Calculated properties

formula & space group & case & expt. & method & remark & result \\
\hline
NaGaGe & P63/mmc, no. 194 & - & - & EV93 & doubtful & hole mass (harmonic mean over directions) 0.102 m_e \\
Pd2Pt3Ag4 & Fmm2, no. 42 & - & - & LDA & - & density of states within about 0.4 eV of the Fermi level 0.809 states/eV per atom \\
Na6H4IBr & C2/m, no. 12 & - & - & r2SCAN & - & energy of formation -0.67 eV/atom \\
Rh6ZnGaSn4 & P6/mmm & - & - & MACE-MPA-0 (machine-learned potential) & - & energy of formation -0.34 eV/atom \\
L21 HfPd2Sn & - & - & - & PBEsol & - & density of states within about 0.2 eV of the Fermi level 0.402 states/eV per atom; mean Fermi velocity 5.278 10⁵ m/s; elastic constant C11 162.4 GPa; elastic constant C12 169.5 GPa; elastic constant C44 71.27 GPa \\
In2Al3P5 & I-4m2, no. 119 & - & - & PBEsol & - & volume 22.3 Å³/atom \\
MgAlNS & P4/mmm & - & - & HSE06 & - & calculated band gap 1.22 eV \\
Na6S2Se & I4/mmm, no. 139 & - & - & PET-OMat-S (machine-learned potential) & - & volume 24.7 Å³/atom \\
wurtzite ZnS & P63mc & - & ZnS (cubic, F-43m): thermal conductivity 27 W/(m K) (300 K), thermal conductivity 27 W/(m K) (single crystal, undoped); ZnS (wurtzite, P63mc): thermal conductivity 27 W/(m K) (in the basal plane) & r2SCAN & - & mean lattice thermal conductivity at 300 K 37.86 W/(m K); lattice thermal conductivity across the c axis at 300 K 37.98 W/(m K); lattice thermal conductivity along the c axis at 300 K 37.62 W/(m K); mean lattice thermal conductivity at 300 K with a single isotope of each element 41.97 W/(m K) \\
Ti3ZnB4 & Pmmm, no. 47 & - & - & r2SCAN & - & lattice constant a 3.027 Å; lattice constant b 3.244 Å; lattice constant c 8.244 Å; density 5.174 g/cm³; mean distance to the nearest neighbour 2.044 Å \\
Sr2AsBr & R-3m, no. 166 & under biaxial strain of +2.4% in the (0001) plane & - & mBEEF & - & energy relative to the unstrained cell 7.308 meV/atom; mean in-plane stress, positive in tension 1.531 GPa \\
HfRuRhGa & F-43m & +4.5% biaxial strain in the (001) plane & - & SCAN & - & density of states within about 0.2 eV of the Fermi level 0.145 states/eV per atom; energy relative to the unstrained cell 72.29 meV/atom; mean in-plane stress, positive in tension 16.40 GPa \\
GeClBr & Pnma, no. 62 & lattice parameters set to GeClI values & - & rVV10 & without LO-TO splitting & top optical phonon 274 cm-1 \\
K2NaAg3Sb2 & R-3m & - & - & r2SCAN-L & - & energy of formation -0.34 eV/atom \\
Ti3Mo3PtAl & R3, no. 146 & - & - & EAM (force field) & - & volume 16.8 Å³/atom \\
NbVFe & Imma, no. 74 & lattice parameters set to NbMnFe values & - & r2SCAN & - & mean distance to the nearest neighbour 2.494 Å; mean distance from the V site to its 6 nearest neighbours 2.364 Å \\